Relaxed structures from a DFT study of N2 adsorbed on bare Ta(110)

They can include metastable forms and reference structures, such as a clean host or a free molecule. Learned potentials proposed many of the starting structures, and made any amorphous part.

A slab (N2Ta64), relaxed in rev-vdW-DF2 with the first 32 atoms held:
66
Lattice="11.4314 0 0 -3.8105 10.7776 0 0 0 24.0456" pbc="T T F"
Ta 0.953 1.348 5.009
Ta 3.81 1.348 5.009
Ta 6.669 1.348 5.009
Ta 9.526 1.348 5.009
Ta 0 4.042 5.009
Ta 2.857 4.042 5.009
Ta 5.716 4.042 5.009
Ta 8.573 4.042 5.009
Ta -0.953 6.736 5.009
Ta 1.906 6.736 5.009
Ta 4.763 6.736 5.009
Ta 7.621 6.736 5.009
Ta -1.906 9.43 5.009
Ta 0.953 9.43 5.009
Ta 3.81 9.43 5.009
Ta 6.669 9.43 5.009
Ta 0 0 7.343
Ta 2.857 0 7.343
Ta 5.716 0 7.343
Ta 8.573 0 7.343
Ta -0.953 2.694 7.343
Ta 1.906 2.694 7.343
Ta 4.763 2.694 7.343
Ta 7.621 2.694 7.343
Ta -1.906 5.389 7.343
Ta 0.953 5.389 7.343
Ta 3.81 5.389 7.343
Ta 6.669 5.389 7.343
Ta -2.857 8.083 7.343
Ta 0 8.083 7.343
Ta 2.857 8.083 7.343
Ta 5.716 8.083 7.343
Ta 2.855 4.037 9.632
Ta 6.671 9.435 9.632
Ta 0.953 1.348 9.667
Ta 3.814 1.343 9.662
Ta 6.669 1.348 9.666
Ta 9.522 1.351 9.662
Ta -0.005 4.044 9.661
Ta 5.726 4.041 9.691
Ta 8.57 4.044 9.693
Ta -0.953 6.736 9.666
Ta 1.902 6.745 9.691
Ta 4.763 6.736 9.659
Ta 7.625 6.727 9.691
Ta -1.9 9.428 9.662
Ta 0.957 9.428 9.694
Ta 3.8 9.431 9.691
Ta 2.822 0.025 11.906
Ta 5.675 0.04 11.926
Ta 8.535 0.033 11.895
Ta -0.918 2.669 11.906
Ta 1.933 2.733 11.88
Ta 4.801 2.663 11.895
Ta 7.661 2.654 11.927
Ta -1.855 5.365 11.926
Ta 0.909 5.414 11.895
Ta 3.802 5.378 11.92
Ta -2.815 8.057 11.895
Ta -0.051 8.108 11.926
Ta 5.724 8.094 11.92
Ta 7.594 10.738 11.88
Ta 6.718 5.354 12.034
Ta 2.808 8.118 12.033
N 5.312 6.348 13.18
N 4.213 7.125 13.18

A slab (N2Ta64), relaxed in vdW-DF2 with the first 32 atoms held:
66
Lattice="11.7143 0 0 -3.9048 11.0444 0 0 0 24.6408" pbc="T T F"
Ta 0.976 1.381 5.133
Ta 3.905 1.381 5.133
Ta 6.834 1.381 5.133
Ta 9.762 1.381 5.133
Ta 0 4.142 5.133
Ta 2.928 4.142 5.133
Ta 5.857 4.142 5.133
Ta 8.786 4.142 5.133
Ta -0.976 6.902 5.133
Ta 1.953 6.902 5.133
Ta 4.881 6.902 5.133
Ta 7.809 6.902 5.133
Ta -1.953 9.663 5.133
Ta 0.976 9.663 5.133
Ta 3.905 9.663 5.133
Ta 6.834 9.663 5.133
Ta 0 0 7.525
Ta 2.928 0 7.525
Ta 5.857 0 7.525
Ta 8.786 0 7.525
Ta -0.976 2.761 7.525
Ta 1.953 2.761 7.525
Ta 4.881 2.761 7.525
Ta 7.809 2.761 7.525
Ta -1.953 5.523 7.525
Ta 0.976 5.523 7.525
Ta 3.905 5.523 7.525
Ta 6.834 5.523 7.525
Ta -2.928 8.283 7.525
Ta 0 8.283 7.525
Ta 2.928 8.283 7.525
Ta 5.857 8.283 7.525
Ta 0.976 1.381 9.91
Ta 3.909 1.375 9.902
Ta 6.834 1.381 9.906
Ta 9.757 1.386 9.902
Ta -0.007 4.144 9.9
Ta 2.923 4.133 9.866
Ta 5.866 4.141 9.931
Ta 8.781 4.145 9.932
Ta -0.976 6.902 9.906
Ta 1.949 6.91 9.931
Ta 4.881 6.902 9.889
Ta 7.812 6.895 9.931
Ta -1.946 9.662 9.902
Ta 0.982 9.66 9.933
Ta 3.896 9.664 9.931
Ta 6.839 9.673 9.866
Ta 2.891 0.027 12.194
Ta 5.818 0.03 12.215
Ta 8.746 0.034 12.185
Ta -0.939 2.734 12.194
Ta 4.921 2.728 12.185
Ta 7.848 2.731 12.216
Ta 1.989 2.811 12.172
Ta -1.911 5.497 12.215
Ta 0.93 5.549 12.185
Ta 3.887 5.497 12.201
Ta -2.883 8.256 12.185
Ta -0.041 8.309 12.215
Ta 5.875 8.309 12.201
Ta 7.775 10.993 12.172
Ta 6.88 5.49 12.325
Ta 2.882 8.316 12.324
N 5.435 6.511 13.474
N 4.326 7.295 13.474

A slab (N2Ta64), relaxed in RPBE with the first 32 atoms held:
66
Lattice="11.5683 0 0 -3.8561 10.9067 0 0 0 24.3336" pbc="T T F"
Ta 0.964 1.364 5.069
Ta 3.856 1.364 5.069
Ta 6.748 1.364 5.069
Ta 9.64 1.364 5.069
Ta 0 4.09 5.069
Ta 2.892 4.09 5.069
Ta 5.784 4.09 5.069
Ta 8.676 4.09 5.069
Ta -0.964 6.816 5.069
Ta 1.928 6.816 5.069
Ta 4.82 6.816 5.069
Ta 7.712 6.816 5.069
Ta -1.928 9.543 5.069
Ta 0.964 9.543 5.069
Ta 3.856 9.543 5.069
Ta 6.748 9.543 5.069
Ta 0 0 7.431
Ta 2.892 0 7.431
Ta 5.784 0 7.431
Ta 8.676 0 7.431
Ta -0.964 2.726 7.431
Ta 1.928 2.726 7.431
Ta 4.82 2.726 7.431
Ta 7.712 2.726 7.431
Ta -1.928 5.454 7.431
Ta 0.964 5.454 7.431
Ta 3.856 5.454 7.431
Ta 6.748 5.454 7.431
Ta -2.892 8.18 7.431
Ta 0 8.18 7.431
Ta 2.892 8.18 7.431
Ta 5.784 8.18 7.431
Ta 2.889 4.086 9.749
Ta 6.751 9.548 9.749
Ta 0.964 1.364 9.787
Ta 3.86 1.359 9.78
Ta 6.748 1.364 9.785
Ta 9.636 1.368 9.78
Ta -0.006 4.093 9.779
Ta 5.791 4.089 9.804
Ta 8.672 4.093 9.807
Ta -0.964 6.816 9.785
Ta 1.925 6.823 9.804
Ta 4.82 6.816 9.768
Ta 7.715 6.81 9.804
Ta -1.923 9.541 9.78
Ta 0.969 9.54 9.808
Ta 3.849 9.544 9.804
Ta 2.858 0.024 12.04
Ta 8.637 0.035 12.03
Ta -0.931 2.702 12.04
Ta 4.859 2.694 12.03
Ta 1.96 2.77 12.016
Ta 0.918 5.479 12.03
Ta -2.847 8.154 12.03
Ta 7.682 10.862 12.016
Ta 5.748 0.033 12.06
Ta 7.748 2.693 12.061
Ta -1.885 5.431 12.06
Ta 3.851 5.447 12.058
Ta -0.043 8.203 12.06
Ta 5.789 8.186 12.058
Ta 6.786 5.428 12.169
Ta 2.855 8.206 12.168
N 5.373 6.426 13.328
N 4.267 7.208 13.328
